Simulation summary

diamond cubic Si (Fd-3m), Te on Si's site next to interstitial O, net spin 1 μB at charge +1 and 0 μB at charge 0 / HISS (remark: depends on the cell's size) / mass-weighted displacement ΔQ between the charge states (+1/0): 0.41 amu^½ Å / largest displacement of an atom between the charge states (+1/0): 0.04 Å
amorphous HfO2 with 6.7 OH per nm², Mo atom (in a molecule with no bond to the surface; bonded to 6 C) of intact adsorbed Mo(CO)6, coverage 0.84 per nm² / PBEsol ΔSCF on r2SCAN+rVV10 geometries (remark: its lab check passed, but had no case like this; one small patch, and a learned potential made the glass; its calibration, in a metal, may not carry over; less sure for a transition metal in a compound) / core-level Mo 3d5/2 binding energy (from the vacuum level of the adsorbate-free surface, calibrated to one measured line): 233.87 eV
4H-SiC, Au dopant on a Si site, 4H polytype, charge +1, spin 1, on the hexagonal site of Si, about Cs symmetry, nucleus: Si with 4 C at 1.86 to 1.88 Å, 1.86 Å from the atom with the most spin, mean of 2 alike / HSE (remark: the ground state is unsure; the isotropic part lacks core polarization) / principal ²⁹Si hyperfine value (smallest in size): 7.79 MHz / principal ²⁹Si hyperfine value (middle in size): 8.34 MHz / principal ²⁹Si hyperfine value (largest in size): 8.45 MHz
clean Mo(110) surface, surface Mo atom (bonded to 10 Mo, and to Mg of the adsorbate; 0.1 Å below the adsorbate-free surface's top heavy atom) beside intact adsorbed MgCp2, coverage 0.89 per nm² / RPBE ΔSCF on r2SCAN+rVV10 geometries (remark: its lab check passed, but had no case like this; partly dissociated, with a bond stretched by over 18%) / core-level Mo 3d5/2 binding energy (from the Fermi level, calibrated to one measured line): 227.45 eV / core-level Mo 3d5/2 binding-energy shift (relative to the substrate's own line): -0.45 eV
amorphous ternary oxide containing indium and gallium in a mole ratio of 2 to 1, In atom (bonded to 5 O; 3.78 Å from the defect) at an O vacancy holding two H (charge 0; as two H on metals; the missing O was bonded to 1 In and 2 Ga; nearest metals Ga at 1.9 Å, Ga at 2.0 Å, In at 2.5 Å, In at 3.1 Å and In at 3.3 Å) / r²SCAN (remark: not checked against measurements; a learned potential made the glass; with the core hole its sign may differ) / initial-state In 1s binding-energy shift (relative to its element's mean in the defect-free film): 0.27 eV / initial-state In 1s binding-energy shift (relative to the same atom without the defect): 0.04 eV
H interstitial near where Si3N4 meets the (1-100) face of GaN, 4.6 Å into the amorphous Si3N4 from interface 2, bonded to 1 N at charge +1, bonded to 1 Si at charge -1 / HISS (remark: one site in one model; a metastable level in HSE06; the same calculation in HSE06 missed its lab check) / transition level above valence band of GaN (0/-1): 1.92 eV
bilayer of ZrSSe (S-Zr-Se from the bottom) on ZrSSe (Se-Zr-S from the bottom) in AcB BcA stacking, sites lettered from the bottom, anions in capitals / rev-vdW-DF2 (remark: not checked against measurements; sensitive to the choice of valence shells) / energy relative to AcB CaB stacking: 60.22 meV per unit cell / interlayer spacing between the facing atomic planes: 3.449 Å
the reaction H2* + Br* → HBr* + H* on Sc/Si-terminated ScSi(010) (axes c < a < b) / harmonic transition-state theory on RPBE//rev-vdW-DF2 (remark: probably too high; no saddle, and the path may rise further) / log10 of the forward rate constant in s⁻¹ (200 °C, per site at unit coverages): -9.3 / log10 of the forward rate constant in s⁻¹ (300 °C, per site at unit coverages): -5.6 / log10 of the forward rate constant in s⁻¹ (400 °C, per site at unit coverages): -2.9
hydroxylated anatase TiO2(001) surface (4.7 terminal OH/nm²), surface Ti atom (bonded to 5 O, and to F of the adsorbate; 1.6 Å below the adsorbate-free surface's top heavy atom; one of 2 alike) beside reacted XeF2 (split into Xe (with no bond to the surface) and 2 × F (on Ti)), coverage 0.78 per nm² / r2SCAN+rVV10 (remark: the real surface's full reconstruction is left out; other products may be lower) / shortest bond length Ti-O: 1.76 Å / longest bond length Ti-O: 2.39 Å / bond length Ti-F (to the adsorbate): 1.80 Å
amorphous Ga-Zn oxide (Ga:Zn = 1:5), O atom (neighbours Ga at 1.94 Å (which has 3 O), Zn at 1.99 Å (4 O), Zn at 2.04 Å (4 O), Zn at 2.05 Å (4 O); 3.47 Å from the defect) at an O vacancy holding one H (charge -1; as H on metal; the missing O was bonded to 1 Ga and 3 Zn; nearest metals Ga at 1.6 Å, Zn at 1.7 Å, Zn at 2.1 Å, Zn at 2.2 Å and Zn at 3.0 Å) / r2SCAN ΔSCF (remark: not checked against measurements; a learned potential made the glass; it may ionize in a larger cell; metals trap two of the electrons, and in HSE06 such forms are almost never as stable as charge +1; without the cell's charged background, about 0.2 eV higher per unit of positive charge) / core-level O 1s binding-energy shift (relative to its element's mean in the defect-free film): -0.10 eV
an As vacancy with added O near the interface of Al2O3 on Ga-terminated GaAs(001), 1.7 Å into the GaAs from interface 1, the upper cation-terminated (001) face of GaAs against Al2O3 / TASK (remark: one site in one model; shallow levels aren't counted) / stable charge with the Fermi level at the VBM of GaAs: 1 e / stable charge with the Fermi level at the CBM of GaAs: -1 e
wurtzite ZnO (P63mc), C on O's site, net spin 0 μB at charge +4 and 1 μB at charge +3 / DD-r2SCAN (remark: the same atoms are lower as another defect; one charge is never the lowest (negative U); an unsure charge correction; such barriers missed their lab check, and real ones can be far lower) / classical capture barrier from the configuration-coordinate curves (hole capture at charge +3): 0.08 eV
amorphous SiO2 surface carrying 4.1 × 10¹⁴ OH/cm², band of the O-H stretch of hydrogen-bonded OH bonded to Si (the 3rd highest in wavenumber of 3 such; one mode per cell) at the reacting site after the step O-H* + SiMe3(OMe) → O-SiMe2(OMe)* + CH4, 1.5 nm² cell / r2SCAN+rVV10 (remark: such values missed their lab check in r2SCAN+rVV10; one small patch, and a learned potential made the glass; the product may have lower forms) / harmonic wavenumber: 3189 cm-1 / harmonic wavenumber with D in place of H: 2333 cm-1
amorphous Al2O3 with 7.2 OH per nm², reacted Hf(NEt2)4 (turned into C16H41HfN4 (with H from the slab, on O)), coverage 0.45 per nm² / r2SCAN on r2SCAN+rVV10 geometries (remark: one small patch, and a learned potential made the glass; the surface is metastable, as it has a lower form; other products may be lower) / shift of the vacuum level by the adsorbate (relative to the adsorbate-free surface): -0.25 eV
Pca2_1 ZrO2 (011) slab in vacuum (8 cation layers), polar axis c, with 1 × (O replaced by NH) on each face per 38 Å² cell / r2SCAN+rVV10 (remark: not checked against measurements; it may have no barrier to the lower form; only metastable) / change from the bulk in the spacing between cation layers 1 and 2 (counted from the polarization's positive face): -22.2 % / change from the bulk in the spacing between cation layers 2 and 3 (counted from the polarization's positive face): 12.8 % / change from the bulk in the spacing between cation layers 3 and 4 (counted from the polarization's positive face): -3.7 % / change from the bulk in the spacing between cation layers 4 and 5 (counted from the polarization's positive face): 13.0 % / change from the bulk in the spacing between cation layers 5 and 6 (counted from the polarization's positive face): -13.0 % / change from the bulk in the spacing between cation layers 6 and 7 (counted from the polarization's positive face): 8.6 %
amorphous ternary oxide containing indium and gallium in a mole ratio of 1 to 5, O atom (neighbours Ga at 1.90 Å (which has 4 O), Ga at 2.00 Å (3 O), Ga at 2.02 Å (3 O), In at 2.31 Å (6 O); 2.87 Å from the defect) at an O vacancy holding one H (charge -1; as H on metal; the missing O was bonded to 3 Ga; nearest metals Ga at 2.0 Å, Ga at 2.2 Å, Ga at 2.2 Å, Ga at 3.4 Å and In at 3.5 Å) / HSE06 on r2SCAN geometries (remark: such values missed their lab check; a learned potential made the glass; it may ionize in a larger cell; metals trap two of the electrons, and in HSE06 such forms are almost never as stable as charge +1) / quadrupole coupling C_Q of ¹⁷O: -2.78 MHz / field-gradient asymmetry η: 0.59